Computed values

Compound  Space group  System  Theory  Remark  Result
InAlP<sub>2</sub> (P-4m2) with 6.25% of the P sites occupied by C (1.4×10²¹ cm⁻³)  -  non-SOC calculation, ordered alloy host at its undoped r2SCAN lattice constants, periodic neutral impurity array  LAK on r2SCAN geometries  not checked against measurements  doping-induced valence band edge shift (aligned at the host cores) 0.112 eV; remaining spectral weight at the top of the valence band 98 %; C share of the VB edge 5.1 %; energy shift of the bottom of the conduction band on doping, with the cores of the host atoms lined up 0.095 eV; fraction of spectral weight preserved at the conduction band edge 98 %; fraction of the conduction band edge state on carbon 2.5 %
bare (111)-oriented rhodium surface  -  ordered monolayer of the thiol C11H22S (R-SH → RS* + ½ H2, R = undec-10-enyl), 5.36 × 10¹⁴ molecules/cm², 1 per cell  BEEF-vdW on rev-vdW-DF2 geometries  not checked against measurements  monolayer formation energy per molecule from the uncoated substrate and the vapor (negative values favorable) -2.15 eV; φ (uncoated substrate) 5.36 eV
clean GaN (10-10) facet  -  reaction NH3(g) → NH2* + H* (dissociative adsorption; NH2 goes to the B atom and H to the N atom) at two bonded surface atoms (bare B and bare N), A = 1.32 nm² per surface cell  transition-state theory on RPBE//r2SCAN+rVV10  r2SCAN+rVV10 missed its lab check on barriers; a higher saddle may lie on the way; the adsorbed state is at another site  log10(k/s⁻¹) from the adsorbed state at 700 °C 4.5; log10(k/s⁻¹) from the adsorbed state at 900 °C 6.0; log10(k/s⁻¹) from the adsorbed state at 1100 °C 7.0
(101) surface of α-cristobalite SiO<sub>2</sub> with 4.9 Q³ silanols/nm²  -  band of the symmetric Mo-O stretch of OH bonded to Mo (mixed with the motion of the slab's own bonds; one mode per cell) at the reacting site after the step O-MoCl3(OH)* + H2O → O-MoCl2(OH)2* + HCl (earlier: MoCl5 binds at O-H and loses Cl as HCl, then H2O replaces the grafted group's Cl with OH, releasing HCl), in-plane cell area of 1.6 nm²  r2SCAN+rVV10  not checked against measurements; the product may have lower forms; less sure, as it couples to atoms that were held  IR band intensity per simulation cell (electric field along the surface normal) 1.9 km/mol
zinc blende GaN with Zn on 25% of the cation sites and W on 8.33% of the cation sites  -  stress-free, one quasi-random Ga32Zn12W4N48 cell  r2SCAN+rVV10  -  Q<sub>Bader</sub>(Ga), mean 1.65 e; Q<sub>Bader</sub>(Zn), mean 1.11 e; Q<sub>Bader</sub>(W), mean 2.48 e; Q<sub>Bader</sub>(N), mean -1.58 e
F-terminated Ge(100)-(2×1) (one F per dimer atom)  -  etch step (*Ge)2(*GeF)GeF + HF(g) → (*Ge)2GeF2 + *GeHF (HF breaking the Ge-Ge dimer bond), simulation cell of 1.28 nm²  transition-state theory on r2SCAN+rVV10  this method missed its lab check on barriers  log10(k/s⁻¹) for barrier crossing from the adsorbed state at 25 °C -9.3; log10(k/s⁻¹) for barrier crossing from the adsorbed state at 250 °C 0.1; log10(k/s⁻¹) for barrier crossing from the adsorbed state at 600 °C 5.1
bare (111)-oriented nickel surface  -  ordered monolayer of the carboxylic acid C7H5F9O2 (R-COOH → RCOO* + ½ H2, R = 1H,1H,2H,2H-perfluorohexyl), 3.21 × 10¹⁴ molecules/cm², 1 per cell  r2SCAN+rVV10 on rev-vdW-DF2 geometries  this kind of calculation missed its lab check; such changes were mostly too negative  work function shift ΔΦ on coating 0.67 eV
amorphous Si<sub>3</sub>N<sub>4</sub> functionalized with NH<sub>2</sub> (4.3/nm²) and NH (4.3/nm²)  -  etch step (*N)2(*NH)SiF + HCl(g) → (*N)2SiClF···*NH2 (HCl adding across the Si-N back bond (to *NH)), at the Si initially bonded to F (1.61 Å) and three N (1.70, 1.78 and 1.82 Å), 1.16 nm² cell  RPBE//r2SCAN+rVV10  not checked against measurements; its edge-sharing tetrahedra may be unusually reactive; one patch of a glass that a learned potential made; one site of one small amorphous model; other bonds change too; the surface is metastable, as it has a lower form  ΔE (separated reactants → product) -1.98 eV
gas-phase ethyl-for-hydrogen exchange CpRu(CO)2(C2H5) + GeH<sub>4</sub> → CpRu(CO)2H + GeH<sub>3</sub>CH<sub>2</sub>CH<sub>3</sub>  -  -  PBE0-D3(BJ)//ωB97X-D3(BJ)  not checked against measurements  heat of reaction ΔH at 298 K -51.7 kJ/mol
tetragonal Pt<sub>2</sub>Si (diplatinum silicide)  I4/mmm, No. 139  free-standing (101) nanofilm (thickness 0.33 nm), 3-atomic-layer slab, Pt-terminated on both sides, unrelaxed spacing of 0.82 Å to the subsurface Si layer  PBEsol on rescaled r2SCAN geometries  not checked against measurements  formation energy per atom relative to the parent bulk crystal at 0 K 0.997 eV per atom; (E − E<sub>bulk</sub>)/A at 0 K (A the nominal surface area) 1.71 J/m^2
reaction Ru(EtCp)* + H* → Ru* + EtCpH* on Ru(10-15)  -  EtCpH: 1-ethylcyclopentadiene  harmonic transition-state theory on rev-vdW-DF2  this method missed its lab check on barriers; an adsorbate's ring lies on the surface, and has nearly left its metal; the saddle is only one stage's, and another may be higher; DFT didn't follow the whole path  log10(k<sub>f</sub>/s⁻¹) at 200 °C, per site at unit coverages -4.9; log10(k<sub>f</sub>/s⁻¹) at 300 °C, per site at unit coverages -1.6; log10(k<sub>f</sub>/s⁻¹) at 400 °C, per site at unit coverages 0.7
tausonite (strontium titanate)  -  substitutional K impurity at the Ti site  DD-RSH-CAM  this charge state isn't settled  K–O nearest-neighbour bond length for charge -1 2.31 Å; potassium displacement from the lattice site in the -1 charge state 0.64 Å; K–O nearest-neighbour bond length for charge -3 2.26 Å; potassium displacement from the lattice site in the -3 charge state 0.01 Å